First-principles data

## bare Ru(0001) slab, reaction HfCp2Me2 → Hf(C5H5)Me2* + C5H5* (HfCp2Me2 = bis(cyclopentadienyl)dimethylhafnium) at a full inhibitor layer of 3-hexyne (bound by hexyne → C6H9* + ½ H2; 3.2 per nm²), lateral cell area: 1.57 nm²
rev-vdW-DF2//r2SCAN+rVV10 results
remark: not checked against measurements; from a constrained structure, not a true saddle
ΔETS (vs. separated reactants): 3.64 eV
ΔE‡ (from the adsorbed state): 4.22 eV

## α-cristobalite SiO2(101) with 4.9 Cl per nm², reaction MoCl5 → MoCl4(Cl)* + Cl* (in which the surface's Si-Cl bond parts, with what it took from the surface in brackets), 1.63 nm² cell
HSE06-D3(BJ)//r2SCAN+rVV10 with a ωB97M-V cluster correction results
remark: r2SCAN+rVV10 missed its lab check on barriers
ΔETS (vs. separated reactants): 0.95 eV

## bare W(110) slab, reaction WF6 → WF5* + F* at a full inhibitor layer of acetylacetone (enol) (bound by Hacac → C5H7O2* + ½ H2; 2.7 per nm²), less one molecule per cell,, lateral cell area: 1.48 nm²
optB88-vdW//r2SCAN+rVV10 results
remark: not checked against measurements; an unconfirmed saddle
ΔETS (vs. separated reactants): -2.18 eV
ΔE‡ (from the adsorbed state): 0.03 eV
transition-state destabilization by the inhibitor (positive if raised), inhibited minus uninhibited surface at their respective best sites: -0.53 eV

## bare TiN(100), reaction [C2H5S]* + Ru(tmm)(CO)3 → [C2H5S]Ru(tmm)(CO)2* + CO (Ru(tmm)(CO)3 = tricarbonyl(trimethylenemethane)ruthenium) at a full inhibitor layer of diethyl sulfide (bound by Et2S → C2H5S* + C2H5*; 2.2 per nm²), 1.78 nm² cell
optB88-vdW//r2SCAN+rVV10 results
remark: not checked against measurements; a higher saddle may lie on the way; an unconfirmed saddle
ΔETS (vs. separated reactants): 0.66 eV
ΔE‡ (from the adsorbed state): 1.71 eV

## amorphous HfO2 surface bearing 6.7 OH groups per nm², reaction MoCl5 → MoCl4* + Cl* at a full inhibitor layer of acetylacetone (enol) (bound by Hacac + OH* → C5H7O2* + H2O; 3.3 per nm²), lateral cell area: 1.19 nm²
HSE06-D3(BJ)//r2SCAN+rVV10 results
remark: not checked against measurements; one patch of a glass that a learned potential made; the top may be a constrained point on the way into the layer; the top of the way in, as none of the reaction's own was located
ΔETS (vs. separated reactants): 1.16 eV
transition-state destabilization by the inhibitor (positive if raised), inhibited minus uninhibited surface at their respective best sites: 4.05 eV

## bare Cu(100) slab, reaction MoCl5 → MoCl4* + Cl* at a full inhibitor layer of (dimethylamino)trimethylsilane (bound by SiMe3(NMe2) → SiC5H14N* + ½ H2; 2.0 per nm²), lateral cell area: 1.01 nm²
optB88-vdW//r2SCAN+rVV10 results
remark: not checked against measurements; an unconfirmed saddle
ΔETS (vs. separated reactants): -1.69 eV
transition-state destabilization by the inhibitor (positive if raised), inhibited minus uninhibited surface at their respective best sites: 1.32 eV